Simulation summary

LDA run on ScAlO₃ in R3̄ finished: calculated largest Eg near the Fermi energy = 4.469 eV, calculated HOMO-LUMO gap = 4.469 eV
r2SCAN+D3(BJ) run on In₂Ga₄Se₃S₃ in Cm, 2D sheet, 2-layer slab (remark: doubtful) finished: electron affinity χ = 4.1 eV
GGA-PBEsol run on Ga₃Sn, (010) surface slab, thickness ≈ 8 Å, indices referred to the ordered cell, Zn substituted for the outermost Sn finished: work function φ = 4.3 eV
HSE06@PBE run on NaHS, (100) surface slab, thickness ≈ 11 Å, indices referred to the ordered cell finished: calculated electronic band gap = 4.1 eV
PET-OMat-S (machine-learned potential) run on Ta₂TeSe₂S in P3m1 (remark: doubtful: it includes the strain energy of another functional's geometry) finished: formation enthalpy = -0.7 eV atom⁻¹
HSE run on BiI3 in P-31m finished: calculated electronic band gap = 2.8 eV; vs measured: BiI3 (R-3): band gap 1.67 eV
LDA run on TaS₂, 2D sheet finished: a-axis length = 3.308 Å, separation of the outermost nuclei along the surface normal = 3.059 Å
MACE-MPA-0 (machine-learned potential) run on FeCoO₂ in P4/mmm (remark: not the ground state) finished: bulk modulus B = 178 GPa
GGA-PBE run on La₂HfZrO₇ in Imma finished: volumetric mass density = 6.869 g/cm^3, nearest-neighbor distance averaged over all atoms = 2.172 Å, a-axis length = 7.666 Å, lattice parameter b = 7.671 Å, unit cell dimension c = 10.85 Å, mean Zr–neighbor distance (6 nearest neighbors) = 2.115 Å
GGA-PBE run on TlI in I4/mmm, neutral point defect V_Tl, +1% biaxial strain in the (001) plane, 32-atom supercell finished: average outward displacement of the defect's nearest neighbors = 0.072 Å, largest displacement magnitude among host-lattice atoms = 0.087 Å
GGA-PBEsol run on Ag₂PdO₂ in C2/m, point defect Bi_Pd, 1 in every 7 substituted (remark: doubtful: it includes the strain energy of another functional's geometry) finished: substitutional energy = 0.0 eV
GGA-PBEsol run on LiNb₂O₅ in Pmmn finished: formation enthalpy = -2.5 eV atom⁻¹
GGA-PBE run on CaFCl(112̄0) in P6₃/mmc, film 3.9 angstroms in thickness finished: ionization potential (IP) = 8.1 eV
GGA-PBEsol run on K₄I₃Cl in Pm3̄m finished: directionally averaged hole effective mass (harmonic mean) = 1.035 m_e, arithmetic mean of the Voigt and Reuss shear moduli = 6.66 GPa, Young's modulus E in the Hill approximation = 17.06 GPa, maximum phonon frequency at Γ (simulation cell) = 126.0 cm-1, Poisson's ratio (Voigt–Reuss–Hill average) = 0.281, polycrystalline longitudinal sound velocity = 2.733 km/s
GGA-PBE run on dhcp Pd(101̄0), film 7.1 angstroms in thickness (remark: doubtful: it includes the strain energy of another functional's geometry) finished: specific surface energy = 1.5 J/m²; vs measured: Pd (fcc, Fm-3m): mean surface energy 2.1 J/m²
GGA-PBEsol run on Sc₄AlN₅ in Immm finished: bulk modulus B = 218 GPa